Simulation summary

## AuK₂Cs₃Sb₂ (R-3m)
optB88-vdW results
calculated smallest direct gap: 1.360 eV

## Sn₃NO₄F₃ (R3), under 2.5 GPa
HSE06 hybrid DFT results
remark: without LO-TO splitting
highest zone-center phonon frequency: 1434 cm-1

## Pt₃Mg₂As (R-3m), at the lattice parameters of Mg₂Ni₃As
HSE06 hybrid DFT results
calculated band gap: 0.0 eV

## InNaSTe (Cc)
HSE06 hybrid DFT results
remark: doubtful
hole mass (harmonic mean over directions): 1.011 m_e

## AlEuSr₂ (P4mm)
DFT (PBEsol) results
bulk modulus: 19 GPa

## GaCuV₂ (Pmmm)
PET-MAD-S 1.6 (machine-learned potential) results
volume: 13 Å³/atom

## InB₃N₄ (Cm), (001) plane strained biaxially by +1%
GW (G0W0@r2SCAN) results
calculated smallest direct gap: 1.870 eV

## TiNbMo6 (Amm2)
DFT (PBEsol) results
remark: without LO-TO splitting
highest zone-center phonon frequency: 295 cm-1

## orthorhombic CrB, under +3.6% shear between [100] and [010]
HSE06 hybrid DFT results
remark: without LO-TO splitting
highest zone-center phonon frequency: 844 cm-1

## Zn₃HgS₃Se (R3m)
DFT (PBEsol) results
hole mass (harmonic mean over directions): 0.285 m_e
shear modulus (Hill average): 26.47 GPa
Young's modulus (Hill average): 70.41 GPa
elastic constant C11: 107.2 GPa
elastic constant C12: 48.63 GPa

## Hf₂Mg₂AsP₃ (Pm), under 3 GPa
optB86b-vdW results
density of states within about 0.2 eV of the Fermi level: 0.174 states/eV per atom

## GePb9 (R3m)
OFR2 results
remark: doubtful: it includes the strain energy of another functional's geometry
formation energy: 0.3 eV/atom